Computed values

| formula | symmetry | case | functional | remark | surface formation energy [J m⁻²] |
|---|---|---|---|---|---|
| AlGa2Hf (100) | I4/mmm | - | r²SCAN | - | 1.52 |
| ZrGe8Si3Se24 (100) | P1 | - | r²SCAN+rVV10 | perhaps lowered by a distortion | 0.57 |
| Li6Na2KSb3 (010) | Immm | - | r²SCAN | - | 0.40 |
| Sc3WRu4 | R-3m | (0001) surface | r²SCAN | - | 2.37 |
| SnPdK2Se4 (100) | I4/mcm | - | r²SCAN | - | 0.22 |
| Os3Nd2SrSi9 (311) | Cm | - | r²SCAN | - | 1.45 |
| Bi4TiBa4 (100) | P-43n | - | r²SCAN+rVV10 | - | 0.66 |
| Nb4CN3 (11-20) | P-6m2 | - | r²SCAN | - | 2.83 |
| NbRhCa2O6 (110) | P21/c | - | r²SCAN | - | 1.47 |
| ZnPt7Y6 (14-50) | R-3 | - | r²SCAN | - | 1.10 |
| CaIr2SiAs | P4/nmm | (001) surface | r²SCAN | - | 1.05 |
| Ti2Sc2Ba5O11F2 (001) | I4/mmm | - | r²SCAN | - | 0.30 |
| Cd4Ca7Sb4Te5 (10-18) | P-3m1 | - | r²SCAN+rVV10 | - | 0.67 |
| BST 50/50 (001) | P4/mmm | - | r²SCAN | - | 1.11 |
| NiIn4 | Cmce | (001) surface, no spin | r²SCAN+rVV10 | - | 0.66 |
| TlMgAs (001) | P4/nmm | - | r²SCAN | - | 0.22 |
| L21 GaVRu2 (331) | - | - | r²SCAN | - | 2.87 |
| WLa6O12 (0001) | R-3 | - | r²SCAN | - | 0.70 |
| Pd8AgCs15I16Cl32 (22-1) | C2 | - | r²SCAN | - | 0.13 |
| InSc2Au2AgO6 (13-1) | C2/m | - | r²SCAN | - | 0.79 |
| ZnMgS2 (11-20) | P3m1 | - | r²SCAN | - | 0.57 |
| Hg2Ta3Sc2C4 (0001) | P63/mmc | - | r²SCAN | - | 0.88 |
| Sn2Na4Ge3O12 (01-12) | R-3c | another cut | r²SCAN | may be polar | 1.08 |
| Si4BC4P (01-15) | R3m | - | r²SCAN | may be polar | 3.13 |